Calculated properties

According to RPBE on r²SCAN+rVV10 geometries, an MFM capacitor at V = 0 (film: Pca21 Hf₀.₅Zr₀.₅O₂ (001), both electrodes: Mo (110)) (8 cation planes thick, ordered alloy, bcc Mo strained to fit the film, abrupt single-domain model, polarization counted from cubic fluorite, with Ta in place of all the outermost cations and 1/2 O added for each outermost cation at its top interface, polarized away from the top interface) (remark: not checked against measurements) has a change in the top electron barrier on going from the stoichiometric to the off-stoichiometric interface of 0.35 eV.

At the TASK on r²SCAN+rVV10 geometries level, a shorted capacitor of polar (Pca21) Hf0.5Zr0.5O2 (001) between W(110) electrodes (8 cation planes thick, ordered alloy, bcc W strained to fit the film, abrupt single-domain model, polarization counted from cubic fluorite, with 1/2 F added for each outermost cation at its top interface, polarized away from the top interface) (remark: not checked against measurements) shows a change in the top electron barrier on going from the stoichiometric to the off-stoichiometric interface of -0.16 eV.

At the RPBE on r²SCAN+rVV10 geometries level, an MFM capacitor at V = 0 (film: Pca21 Hf₀.₅Zr₀.₅O₂ (111), both electrodes: Ru (0001)) (6 cation layers, ordered alloy, hcp Ru strained to match the film, abrupt interfaces, single domain, P referenced to cubic fluorite, 1/2 extra F per outermost cation at the top interface, P pointing toward that interface) (remark: not checked against measurements) shows a change in the top electron barrier on going from the stoichiometric to the off-stoichiometric interface of 0.11 eV.